When the reaction N-H* + SiCl4 → N-SiCl3* + HCl on amorphous Si3N4 with 4.3 NH2 and 4.3 NH per nm² (1.16 nm² cell, gas at 10 Pa) is calculated with transition-state theory on rev-vdW-DF2//r2SCAN+rVV10 (remark: this method missed its lab check on sticking probabilities; includes a surface proton's move; its edge-sharing tetrahedra may be unusually reactive; one patch of a glass that a learned potential made; the slab has a lower form), the activation energy of the reaction from the adsorbed state, from the local Arrhenius slope at 250 °C is 0.66 eV and the log10(k/s⁻¹) from the adsorbed state at 250 °C is 6.7. We ran transition-state theory on rev-vdW-DF2//r2SCAN+rVV10 on the reaction hexyne → C6H9* + H* (by C-H scission; hexyne = 3-hexyne) on clean Ru(0001) (supercell area 1.01 nm², p_gas = 10 Pa) (remark: this method missed its lab check on sticking probabilities) and found that its activation energy of the reaction from the adsorbed state, from the local Arrhenius slope at 250 °C is 0.24 eV, its log10(k/s⁻¹) from the adsorbed state at 250 °C is 10.8, its common logarithm of the rate coefficient for the reverse process (per second) at 250 °C is 7.3 and its log10 γ (γ = reaction probability per collision) at 250 °C is 0.0.